Simulation summary

We ran HSE06+SOC on free holes in K3Sb2(NO3)2F7 in C2/m (remark: The holes are so heavy that they may hop rather than move in bands, which the calculation assumes) and found that its highest power factor normalised by the relaxation time at 300 K is 7.9 ×10¹⁰ W/(m K² s), its highest power factor normalised by the relaxation time at 600 K is 7.4 ×10¹⁰ W/(m K² s) and its highest power factor normalised by the relaxation time at 900 K is 7.5 ×10¹⁰ W/(m K² s).
We ran r2SCAN+SOC on electrons in Cu2WO4 in P-1 (remark: The undoped crystal's own electrons and holes change the coefficient by 10 μV/K or more up to 10¹⁸ per cm³ at 900 K, and the second set's often at heavier doping and lower temperature too. Those values hang on the gap, and on giving electrons and holes the same relaxation time. r2SCAN usually makes a gap too narrow. HSE06 gives these bands a gap of 2.29 eV) and found that its highest power factor normalised by the relaxation time at 300 K is 8.2 ×10¹⁰ W/(m K² s), its highest power factor normalised by the relaxation time at 600 K is 13 ×10¹⁰ W/(m K² s) and its highest power factor normalised by the relaxation time at 900 K is 14 ×10¹⁰ W/(m K² s).
When conduction-band electrons in Sr7Sn(BO3)6 in R-3 is calculated with HSE06+SOC, the highest power factor normalised by the relaxation time at 300 K is 3.1 ×10¹⁰ W/(m K² s), the highest power factor normalised by the relaxation time at 600 K is 8.2 ×10¹⁰ W/(m K² s) and the highest power factor normalised by the relaxation time at 900 K is 13 ×10¹⁰ W/(m K² s).
When holes in Ba3AlSb3 in Cmce is calculated with HSE06+SOC, the peak τ-scaled power factor σS²/τ at 300 K under the constraint abs(S) ≥ 100 μV K⁻¹ is 7.8 ×10¹⁰ W/(m K² s).
When conduction-band electrons in AgPdO2 in P2/m is calculated with HSE06+SOC, the highest power factor normalised by the relaxation time at 300 K is 12 ×10¹⁰ W/(m K² s), the highest power factor normalised by the relaxation time at 600 K is 28 ×10¹⁰ W/(m K² s) and the highest power factor normalised by the relaxation time at 900 K is 48 ×10¹⁰ W/(m K² s).
We ran r2SCAN+SOC on conduction-band electrons in UO2(OH)2 in Cmce (remark: The electrons are so heavy that they may hop rather than move in bands, which the calculation assumes) and found that its highest power factor normalised by the relaxation time at 300 K is 9.9 ×10¹⁰ W/(m K² s), its highest power factor normalised by the relaxation time at 600 K is 12 ×10¹⁰ W/(m K² s) and its highest power factor normalised by the relaxation time at 900 K is 11 ×10¹⁰ W/(m K² s).
We ran HSE06+SOC on free holes in monoclinic Cu2GeS3 and found that its peak τ-scaled power factor σS²/τ at 300 K under the constraint abs(S) ≥ 100 μV K⁻¹ is 13 ×10¹⁰ W/(m K² s).
When electrons in Cu2TeSe3 in Cc is calculated with r2SCAN+SOC (remark: The undoped crystal's own electrons and holes change the coefficient by 10 μV/K or more up to 10¹⁹ per cm³ at 600 K and up to 10²⁰ at 900 K, and the second set's often at heavier doping and lower temperature too. Those values hang on the gap, and on giving electrons and holes the same relaxation time. r2SCAN usually makes a gap too narrow. HSE06 gives these bands a gap of 0.97 eV), the highest power factor normalised by the relaxation time at 300 K is 6.9 ×10¹⁰ W/(m K² s), the highest power factor normalised by the relaxation time at 600 K is 18 ×10¹⁰ W/(m K² s) and the highest power factor normalised by the relaxation time at 900 K is 26 ×10¹⁰ W/(m K² s).